Within AM05, trigonal HfZr3Mn8 (P3m1) (remark: doubtful: it includes the strain energy of another functional's geometry) is found to have a formation energy per atom of -0.25 eV/atom.
monoclinic Ga3Al2As5 (Cm) was studied in SevenNet-l3i5 (machine-learned potential), where its formation energy per atom equals -0.41 eV/atom.
Within RPBE, SnGe (R-3m) (remark: doubtful: it includes the strain energy of another functional's geometry) is found to have a formation energy per atom of 0.07 eV/atom.
An isolated sheet of monoclinic AgF2 (P2_1/c) (1L) was studied in PET-MAD-S 1.6 (machine-learned potential) (remark: doubtful: it includes the strain energy of another functional's geometry), where its formation energy per atom equals -1.19 eV/atom.
A sheet of Y6I5Cl was studied in DFT-PBEsol, where its formation energy per atom equals -1.15 eV/atom.
Within SevenNet-0+D3(BJ) (machine-learned potential), monoclinic NaLi3Ta2Nb2O12 (Cm) is found to have a formation energy per atom of -2.46 eV/atom.
hexagonal Mn3Co3AsSbP (P-6) was studied in MACE-MPA-0 (machine-learned potential), where its formation energy per atom equals -0.29 eV/atom.
hexagonal CuBi (P6_3/mmc) was studied in PBE+D3, where its formation energy per atom equals 0.14 eV/atom.
Within DFT-PBEsol, trigonal Cd6S3Te2Se (P31m) (remark: doubtful: it includes the strain energy of another functional's geometry) is found to have a formation energy per atom of -0.49 eV/atom.
monoclinic SnGe3Se2Te2 (Cm) was studied in DFT (LDA) (remark: doubtful: it includes the strain energy of another functional's geometry), where its formation energy per atom equals -0.17 eV/atom.
Within MACE-MPA-0 (machine-learned potential), tetragonal NbNO (I4_1md) is found to have a formation energy per atom of -1.68 eV/atom.
Within RPBE, monoclinic GeSiO4 (P2_1) (remark: doubtful: it includes the strain energy of another functional's geometry) is found to have a formation energy per atom of -2.03 eV/atom.
vacancy-ordered double perovskite Cs2PtI6 was studied in DFT-r2SCAN, where its formation energy per atom equals -1.13 eV/atom.
Within PBE+D3(BJ), rhombohedral Bi3GaO6 (R3) (remark: doubtful: it includes the strain energy of another functional's geometry) is found to have a formation energy per atom of -1.33 eV/atom.
Within PET-OMAD-S+D3(BJ) (machine-learned potential), a sheet of BiSbTe3 (P21/m) (1 layer) is found to have a formation energy per atom of -0.03 eV/atom.
rhombohedral Hg2AsI (R3m) was studied in DFT-PBE (remark: doubtful: it includes the strain energy of another functional's geometry), where its formation energy per atom equals -0.23 eV/atom.
BiAlS3 (P3m1) was studied in PBE+D3(BJ), where its formation energy per atom equals -0.73 eV/atom.
Within PET-OMat-S+D3(BJ) (machine-learned potential), trigonal In6Ga6S6TeSe5 (P31m) is found to have a formation energy per atom of -0.52 eV/atom.
CsZnBP2O8 (P-1) was studied in DFT-r2SCAN (remark: doubtful: it includes the strain energy of another functional's geometry), where its formation energy per atom equals -2.36 eV/atom.
Within BLYP, orthorhombic RuB2 (remark: doubtful: it includes the strain energy of another functional's geometry) is found to have a formation energy per atom of -0.19 eV/atom.
Within rev-vdW-DF2, monoclinic Ti2W3 (C2/m) (remark: doubtful: it includes the strain energy of another functional's geometry) is found to have a formation energy per atom of -0.05 eV/atom.
Within SevenNet-0 (machine-learned potential), BaCaLi2Zn2 (Amm2) is found to have a formation energy per atom of -0.14 eV/atom.
orthorhombic Na2MgCl4 (Pbam) was studied in DFT-PBEsol, where its formation energy per atom equals -1.87 eV/atom.
Within DFT (LDA), SrB6 (Pm-3m) (remark: doubtful: it includes the strain energy of another functional's geometry) is found to have a formation energy per atom of -0.46 eV/atom. When SrB6 (Pm-3m) is measured, the formation enthalpy is -50.4 kcal/mol (298 K).
Within DFT (LDA), trigonal Cu7Au2Zn3 (P321) is found to have a formation energy per atom of -0.05 eV/atom.
monoclinic Ag2Ga2SeS3 (C2) was studied in DFT-PBEsol, where its formation energy per atom equals -0.49 eV/atom.
Within SevenNet-0+D3(BJ) (machine-learned potential), δ-GaSe is found to have a formation energy per atom of -0.58 eV/atom. When GaSe (phase not stated) is measured, the formation enthalpy is -35 kcal/mol, or -0.759 eV/atom (298 K, combustion calorimetry).
monoclinic BiSb3Se3Te3 (Cm) was studied in PBE+D3(BJ), where its formation energy per atom equals -0.24 eV/atom.
Within DFT-PBEsol, tetragonal Ni2ZnO4 (I4_1/a) is found to have a formation energy per atom of -1.03 eV/atom.
Within MACE-MPA-0 (machine-learned potential), ScZrRu3Ni3 (P-4m2) is found to have a formation energy per atom of -0.25 eV/atom.
orthorhombic ZrTiSi2 (Pmn2_1) was studied in DFT-PBEsol, where its formation energy per atom equals -0.92 eV/atom.
Within BLYP, orthorhombic CrB4 (Immm) (remark: doubtful: it includes the strain energy of another functional's geometry) is found to have a formation energy per atom of -0.20 eV/atom.